Computed values

the aqueous oxidation of the Si-As bond of SiH2(OH)-AsH2 (a cluster model of arsenic-doped silicon) by H2O2 with F⁻, 3 further explicit waters, etchant at 1 mol/L, its parts already together, multistep oxidation by ωB97M-V/SMD//B3LYP-D4 (remark: this method missed its lab check) -> ΔG‡ at 25 °C (maximum rise in G from the reactants or any prior minimum) 71.4 kJ mol⁻¹, common logarithm of the transition-state theory (TST) rate per bond per second with 1 molar pre-associated etchant at 25 °C 0.3
H3PO4 attack on cluster-modeled low-k organosilicate (Si(CH3)(OH)2-OSiH3) in water with Si-O bond rupture, 4 additional explicit water molecules, 1 M etchant, associative pathway, not the lowest path found by ωB97M-V/C-PCM//B3LYP-D4 (remark: this method missed its lab check) -> ΔG‡ at 25 °C (maximum rise in G from the reactants or any prior minimum) 88.7 kJ mol⁻¹
Si–C bond breaking by OH⁻ ions in aqueous solution for Si(OH)3–CH2F, a cluster model of an unexposed or plasma-treated low-k dielectric film, 3 additional explicit water molecules, 1 M etchant, associative mechanism by ωB97M-V/C-PCM//B3LYP-D4 (remark: this method missed its lab check) -> ΔG‡ at 25 °C (maximum rise in G from the reactants or any prior minimum) 94.1 kJ mol⁻¹, log10 k (Eyring, per bond, k in s⁻¹, 25 °C, 1 M etchant) -3.7
aqueous InF2(H2O)-NHIn(OH)2(H2O) + H3PO4 reaction (In–N cleavage, InN cluster model), 3 extra explicit H2O, [etchant] = 1 M, incoming ligand coordinates to the metal first by PBE0-D3(BJ)/SMD//B3LYP-D4 (remark: this method missed its lab check; the metal has fewer neighbors than in many solids, so may react far more easily than its film; the metal may hold too few waters; ωB97M-V's barriers on metals are below measured ones; forms with a further bridge, which can be much lower, were left out) -> ΔG‡ at 25 °C (maximum rise in G from the reactants or any prior on- or off-path minimum) 74.2 kJ mol⁻¹, log10 k (Eyring, per bond, k in s⁻¹, 25 °C, 1 M etchant) -0.2
wet-etch step in which aqueous H3O⁺ breaks the Si-F bond of Si(SiH3)3-F (a model cluster for silicon previously etched with a halogen) by acid hydrolysis, microsolvated by 4 extra waters, 1 mol/L etchant, direct reaction without forming an adduct, not the most favorable path found by ωB97M-V/SMD//B3LYP-D4 (remark: this method missed its lab check; probably too high, as the hydronium must stay beside the bond) -> ΔG‡ at 25 °C (maximum rise in G from the reactants or any prior minimum) 72.9 kJ mol⁻¹
aqueous cleavage of the Si-O bond of SiF-O at a bridgehead of the cage Si(OSiH2O)3SiH (a cluster model of SiO2) by F⁻, 3 additional explicit water molecules, 1 M etchant, associative mechanism by PBE0-D3(BJ)/SMD//B3LYP-D4 (remark: this method missed its lab check) -> ΔG‡ at 25 °C (maximum rise in G from the reactants or any prior minimum) 58.9 kJ mol⁻¹, log10 k (Eyring, per bond, k in s⁻¹, 25 °C, 1 M etchant) 2.5
the aqueous cleavage of the Si-Si bond of SiH2-Si on an edge of a ten-atom cage cut from silicon and capped with H, as on a (100) face (a cluster model of silicon) by F⁻ with NH4⁺, 3 further explicit waters, etchant at 1 mol/L, its parts already together, associative path by ωB97M-V/SMD//B3LYP-D4 (remark: this method missed its lab check) -> ΔG‡ at 25 °C (maximum rise in G from the reactants or any prior minimum) 96.6 kJ mol⁻¹, common logarithm of the transition-state theory (TST) rate per bond per second with 1 molar pre-associated etchant at 25 °C -4.1
attack of OH⁻, accompanied by N(CH3)4⁺, that cleaves the Ge–Si bond of GeH(SiH3)2-SiH3 (a molecular model of SiGe) in water, 1 M pre-complexed etchant, +3 explicit H2O, associative route, alternative to the lowest route found by ωB97M-V/C-PCM//B3LYP-D4 (remark: this method missed its lab check; the vibrations don't confirm a saddle; ωB97M-V's barriers for Ge and SiGe are far above those from measured etch rates) -> ΔG‡ at 25 °C (maximum rise in G from the reactants or any prior minimum) 120.8 kJ mol⁻¹
aqueous WO2(OH)-OWO2OH + F⁻ reaction (W–O cleavage, WO3 cluster model), 2 extra explicit H2O, [etchant] = 1 M, incoming ligand coordinates to the metal first by r2SCAN-D4/SMD//B3LYP-D4 (remark: this method missed its lab check; the metal has fewer neighbors than in many solids, so may react far more easily than its film; the metal may hold too few waters; ωB97M-V's barriers on metals are below measured ones; forms with a further bridge, which can be much lower, were left out) -> ΔG‡ at 25 °C (maximum rise in G from the reactants or any prior minimum) 29.0 kJ mol⁻¹, log10 k (Eyring, per bond, k in s⁻¹, 25 °C, 1 M etchant) 7.7
aqueous Si(GeH3)(OH)2-GeH3 + F⁻ reaction (Si–Ge cleavage, SiGe cluster model), no extra explicit H2O, [etchant] = 1 M, associative mechanism by r2SCAN-D4/SMD//B3LYP-D4 (remark: this method missed its lab check; with so few waters the barrier may be far off; ωB97M-V's barriers for Ge and SiGe are far above those from measured etch rates) -> ΔG‡ at 25 °C (maximum rise in G from the reactants or any prior minimum) 23.9 kJ mol⁻¹, log10 k (Eyring, per bond, k in s⁻¹, 25 °C, 1 M etchant) 8.6
Si-N bond breaking by HF2⁻(aq) in SiCN modeled as a SiF3-NHCH3 cluster, 3 additional explicit water molecules, 1 M etchant, associative pathway, not the lowest path found by PBE0-D3(BJ)/SMD//B3LYP-D4 (remark: this method missed its lab check; ωB97M-V's Si-N barriers are far below those from measured etch rates) -> ΔG‡ at 25 °C (maximum rise in G from the reactants or any prior minimum) 59.7 kJ mol⁻¹
aqueous cleavage of the Si-O bond of Si(OH)-O at a corner of the cube Si8O12, whose other corners bear H (a cluster model of SiO2) by F⁻, 3 additional explicit water molecules, 1 M etchant, associative mechanism by PBE0-D3(BJ)/SMD//B3LYP-D4 (remark: this method missed its lab check) -> ΔG‡ at 25 °C (maximum rise in G from the reactants or any prior minimum) 67.7 kJ mol⁻¹, log10 k (Eyring, per bond, k in s⁻¹, 25 °C, 1 M etchant) 0.9
reaction Si(OH)3-Si(SiH3)3 + HF (Si-Si cleavage, aqueous, Si cluster model), 3 additional explicit water molecules, 1 M etchant, associative mechanism by LC-ωPBE-D3(BJ)/SMD//B3LYP-D4 (remark: this method missed its lab check) -> ΔG‡ at 25 °C (maximum rise in G from the reactants or any prior minimum) 70.6 kJ mol⁻¹, log10 k (Eyring, per bond, k in s⁻¹, 25 °C, 1 M etchant) 0.4
reaction of OH⁻(aq) with the low-k SiOCH model cluster Si(OH)3-CH3 that cleaves the Si–C bond, 4 additional explicit water molecules, 1 M etchant, associative mechanism by DLPNO-CCSD(T)/CBS//B3LYP-D4 plus ωB97M-V/SMD solvation (remark: this method missed its lab check; B3LYP-D4 and ωB97M-V disagree, so the saddle may be misplaced) -> ΔG‡ at 25 °C (maximum rise in G from the reactants or any prior minimum) 135.9 kJ mol⁻¹, log10 k (Eyring, per bond, k in s⁻¹, 25 °C, 1 M etchant) -11.0
Br2-induced oxidation in water of the Zn–Se linkage in a Zn(OH)(H2O)2–SeH cluster representing ZnSe, microsolvated by 3 additional H2O, c(etchant) = 1 mol/L, oxidation in multiple steps by r2SCAN-D4/SMD//B3LYP-D4 (remark: this method missed its lab check; the metal has fewer neighbors than in many solids, so may react far more easily than its film; the metal may hold too few waters; ωB97M-V's barriers on metals are below measured ones) -> ΔG‡ at 25 °C (maximum rise in G from the reactants or any prior minimum) 24.5 kJ mol⁻¹, log10 k (Eyring, per bond, k in s⁻¹, 25 °C, 1 M etchant) 8.5
HF attack, with H3O⁺, on the Si-Si bond of SiH2-Si in water, at an edge site of a ten-atom Si cluster capped with H that models a Si(100) surface, 1 M pre-complexed etchant, +3 explicit H2O, associative route, alternative to the lowest route found by ωB97M-V/SMD//B3LYP-D4 (remark: this method missed its lab check) -> ΔG‡ at 25 °C (maximum rise in G from the reactants or any prior minimum) 131.3 kJ mol⁻¹